Within r2SCAN+rVV10, a neutral Te-on-Se antisite (site 6 of 6) in WMo3Se6Te2 (space group Cm) (24-atom cell) is found to have a mean outward shift of the defect site's first shell of neighbours of 0.052 Å and a largest shift of a host atom of 0.057 Å. Within r²SCAN, a neutral S vacancy in Yb2CdS4 (space group I41/amd) (28-atom cell) is found to have a mean outward shift of the defect site's first shell of neighbours of 0.445 Å and a largest shift of a host atom of 1.002 Å. Neutral Al on the Ni site in Ni2Cu5Al (space group Pbam, #55) (32-atom cell) was studied in r²SCAN, where its mean outward shift of the defect site's first shell of neighbours equals 0.031 Å and its largest shift of a host atom equals 0.130 Å. A neutral Ti-on-Cu antisite in Ti6CuZn (space group P4/mmm) (32-atom cell) was studied in r²SCAN, where its mean outward shift of the defect site's first shell of neighbours equals 0.013 Å and its largest shift of a host atom equals 0.049 Å. Within r²SCAN, neutral In on the Mg site in SrMg2In9 (space group P4/mmm, #123) (24-atom cell) is found to have a mean outward shift of the defect site's first shell of neighbours of 0.034 Å and a largest shift of a host atom of 0.060 Å. Within r²SCAN, a neutral Bi-site vacancy (site 2 of 2) in ordered Sc2P0.5As0.5Bi (space group P2/m, #10) (32-atom cell) is found to have a mean outward shift of the defect site's first shell of neighbours of 0.041 Å and a largest shift of a host atom of 0.070 Å. Within r²SCAN, a neutral K-site vacancy in KInH (space group R-3m, #166) (24-atom cell) is found to have a mean outward shift of the defect site's first shell of neighbours of 0.136 Å and a largest shift of a host atom of 0.195 Å. A neutral Se-on-Hg antisite (site 5 of 6) in Hg6ZnSe3Te4 (space group Cm) (42-atom cell) was studied in r²SCAN, where its mean outward shift of the defect site's first shell of neighbours equals 0.053 Å and its largest shift of a host atom equals 1.119 Å. A neutral Te-site vacancy (site 3 of 7) in Be3Zn4Te7 (space group R3m, #160) (42-atom cell) was studied in r²SCAN, where its mean outward shift of the defect site's first shell of neighbours equals -0.346 Å and its largest shift of a host atom equals 1.687 Å. Within r²SCAN, neutral Mo on the Rh site in Zr2MoRh (space group Fm-3m, #225) (32-atom cell) is found to have a mean outward shift of the defect site's first shell of neighbours of 0.025 Å and a largest shift of a host atom of 0.025 Å. A neutral Ti vacancy (site 1 of 2) in HfTi2O6 (space group Cm) (36-atom cell) was studied in r²SCAN, where its mean outward shift of the defect site's first shell of neighbours equals 0.227 Å and its largest shift of a host atom equals 0.556 Å. A neutral Y-site vacancy in yttrium fluoroselenide (space group Pnma, #62) (24-atom cell) was studied in GGA-PBEsol (remark: doubtful: the cell, or its vacuum, may be too small for this result), where its mean outward shift of the defect site's first shell of neighbours equals 0.108 Å and its largest shift of a host atom equals 0.979 Å. A neutral Bi-site vacancy in Sr4Bi2Sb (space group I-42d, #122) (28-atom cell) was studied in r²SCAN, where its mean outward shift of the defect site's first shell of neighbours equals 0.214 Å and its largest shift of a host atom equals 0.283 Å. A neutral Mo vacancy in Ti2WMoTe8 (space group P-6m2) (48-atom cell) was studied in r2SCAN+rVV10, where its mean outward shift of the defect site's first shell of neighbours equals -0.020 Å and its largest shift of a host atom equals 0.046 Å. Within r²SCAN, a neutral Ta-site vacancy in TaRh (space group P4/nmm, #129) (32-atom cell) is found to have a mean outward shift of the defect site's first shell of neighbours of -0.092 Å and a largest shift of a host atom of 0.347 Å. Neutral C on the B site in PuB2C (space group R-3m, #166) (24-atom cell) was studied in GGA-PBEsol (remark: doubtful: the result may have an error that comes from the set-up or the analysis), where its mean outward shift of the defect site's first shell of neighbours equals -0.114 Å. Within r²SCAN, a neutral B-site vacancy in RaCuB2O5 (space group C2, #5) (27-atom cell) is found to have a mean outward shift of the defect site's first shell of neighbours of 0.161 Å and a largest shift of a host atom of 0.495 Å. Within r²SCAN, neutral Y on the In site in Y3InN2 (space group P6_3/mmc, #194) (36-atom cell) is found to have a mean outward shift of the defect site's first shell of neighbours of 0.039 Å and a largest shift of a host atom of 0.083 Å. Within r²SCAN, a neutral N-on-P antisite (site 3 of 3) in Ga4Al2N3P3 (space group R3) (24-atom cell) is found to have a mean outward shift of the defect site's first shell of neighbours of -0.278 Å and a largest shift of a host atom of 0.332 Å. A neutral Pd-site vacancy (next to 3 Au, 6 Pd and 3 Zn) in Pd5Au2Zn2 (space group C2/m, #12) (36-atom cell) was studied in r²SCAN, where its mean outward shift of the defect site's first shell of neighbours equals -0.030 Å and its largest shift of a host atom equals 0.148 Å. A neutral Y-site vacancy in rhombohedral Y2Fe17 (space group R-3m, #166) (38-atom cell) was studied in r²SCAN, where its mean outward shift of the defect site's first shell of neighbours equals 0.000 Å and its largest shift of a host atom equals 0.083 Å. Neutral Sn on the Hf site (site 2 of 2) in Hf2ZrSnSe8 (space group P2/m, #10) (24-atom cell) was studied in rVV10, where its mean outward shift of the defect site's first shell of neighbours equals 0.068 Å and its largest shift of a host atom equals 0.071 Å. Neutral Ga on the Sn site in MgGaSnN3 (space group Cc, #9) (36-atom cell) was studied in r²SCAN, where its mean outward shift of the defect site's first shell of neighbours equals -0.091 Å and its largest shift of a host atom equals 0.113 Å. Within r²SCAN, neutral Al on the Pt site in BaPtAl2 (space group Cmcm, #63) (32-atom cell) is found to have a mean outward shift of the defect site's first shell of neighbours of 0.096 Å and a largest shift of a host atom of 0.140 Å. Within r²SCAN, a neutral Mg-site vacancy (next to 3 Se and 1 Te) in ordered Mg0.25Cd0.75Se0.5Te0.5 (space group P3m1, #156) (48-atom cell) is found to have a mean outward shift of the defect site's first shell of neighbours of 0.049 Å and a largest shift of a host atom of 0.299 Å. A neutral V vacancy in TiV2Sb (space group P42/mmc) (32-atom cell) was studied in r²SCAN, where its mean outward shift of the defect site's first shell of neighbours equals 0.033 Å and its largest shift of a host atom equals 0.112 Å. A neutral P-site vacancy (site 1 of 2) in Al3PAsSb (space group P1, #1) (48-atom cell) was studied in r²SCAN, where its mean outward shift of the defect site's first shell of neighbours equals 0.023 Å and its largest shift of a host atom equals 0.592 Å. A neutral Zn-site vacancy (site 1 of 2) in Cd2ZnTe3 (space group Pm, #6) (24-atom cell) was studied in r²SCAN, where its mean outward shift of the defect site's first shell of neighbours equals -0.100 Å and its largest shift of a host atom equals 0.183 Å. A neutral Cu-on-Pt antisite in Pt2CuIn (space group I4/mmm) (32-atom cell) was studied in r²SCAN, where its mean outward shift of the defect site's first shell of neighbours equals -0.024 Å and its largest shift of a host atom equals 0.065 Å. Within r²SCAN, neutral S on the Pb site (site 2 of 2) in Pb3Sn3S4Se2 (space group P-1, #2) (36-atom cell) is found to have a mean outward shift of the defect site's first shell of neighbours of 0.347 Å and a largest shift of a host atom of 0.599 Å. A neutral Pt-site vacancy in WPt4Cu3 (space group C2/m, #12) (32-atom cell) was studied in r²SCAN, where its mean outward shift of the defect site's first shell of neighbours equals -0.057 Å and its largest shift of a host atom equals 0.082 Å. Within HSE, a neutral O-site vacancy (next to 4 Ga) in ordered Mg0.5Zn0.5Ga2O4 (space group R3m, #160) (28-atom cell) is found to have a mean outward shift of the defect site's first shell of neighbours of -0.024 Å and a largest shift of a host atom of 0.175 Å.